DFT results

[ωB97M-V/SMD//B3LYP-D4] transition structure of aqueous In-N bond scission by water in the In(OH)F(H₂O)-NHIn(OH)₂(H₂O) cluster representing InN, 3 further explicit waters, in pure water, hydrolysis; at this point: In-N breaks and H transfer: bond order (Wiberg) of the In–N linkage to the departing fragment = 0.11, intrinsic atomic orbital (IAO) charge on the In center = 1.60 e, charge of the departing N atom in the intrinsic atomic orbital basis = -1.02 e